{"compound": "amorphous InGaO_x (In/Ga = 1/5)", "system": "O atom (bonded to 3 Ga; to 2 Ga without the defect; 4.00 Å from the defect) at an O vacancy (charge +2; the missing O was bonded to 3 Ga; nearest metals Ga at 1.4 Å, Ga at 2.2 Å, Ga at 2.4 Å, Ga at 3.4 Å and Ga at 3.5 Å)", "method": "r²SCAN", "remark": "not checked against measurements; a learned potential made the glass; the structure isn't a minimum in HSE06; includes a lasting rearrangement of the glass; without the cell's charged background, about 0.2 eV higher per unit of positive charge; with the core hole its sign may differ", "O 1s XPS binding energy shift (initial-state approximation) referenced to the mean of all O sites in the defect-free film [eV]": -0.11, "initial-state oxygen 1s core-electron binding energy minus that of the same atom without the defect [eV]": 0.37}
{"compound": "glassy Ga2O3", "system": "O atom (bonded to 3 Ga; 2.62 Å from the defect) at an O vacancy holding two H (charge 0; as two H on metals; the missing O was bonded to 3 Ga; nearest metals Ga at 1.8 Å, Ga at 1.9 Å, Ga at 2.0 Å, Ga at 2.8 Å and Ga at 3.2 Å)", "method": "r²SCAN", "remark": "not checked against measurements; a learned potential made the glass; with the core hole its sign may differ", "O 1s XPS binding energy shift (initial-state approximation) referenced to the mean of all O sites in the defect-free film [eV]": -1.03, "initial-state oxygen 1s core-electron binding energy minus that of the same atom without the defect [eV]": -0.08}
{"compound": "amorphous GaZnO_x (Ga/Zn = 2/1)", "system": "O atom (bonded to 2 Ga and 1 Zn; 2.95 Å from the defect) at interstitial H (charge -1; as H on metal; nearest metals Ga at 1.5 Å, Ga at 2.6 Å, Ga at 2.8 Å, Ga at 3.1 Å and Zn at 3.1 Å)", "method": "r²SCAN", "remark": "not checked against measurements; a learned potential made the glass; usually not the lowest form at this charge; includes a lasting rearrangement of the glass; without the cell's charged background, about 0.2 eV higher per unit of positive charge; with the core hole its sign may differ", "O 1s XPS binding energy shift (initial-state approximation) referenced to the mean of all O sites in the defect-free film [eV]": -0.08, "initial-state oxygen 1s core-electron binding energy minus that of the same atom without the defect [eV]": 0.05}
{"compound": "amorphous In-Ga-Zn oxide (In:Ga:Zn = 1:1:2)", "system": "O atom (bonded to 1 In and 2 Zn; 3.90 Å from the defect) at interstitial H (charge +1; as a hydroxyl; nearest metals Ga at 2.5 Å, Zn at 2.6 Å, Ga at 2.7 Å, In at 2.7 Å and In at 2.8 Å)", "method": "r²SCAN", "remark": "not checked against measurements; a learned potential made the glass; includes a lasting rearrangement of the glass; without the cell's charged background, about 0.2 eV higher per unit of positive charge; with the core hole its sign may differ", "O 1s XPS binding energy shift (initial-state approximation) referenced to the mean of all O sites in the defect-free film [eV]": -0.41, "initial-state oxygen 1s core-electron binding energy minus that of the same atom without the defect [eV]": 0.08}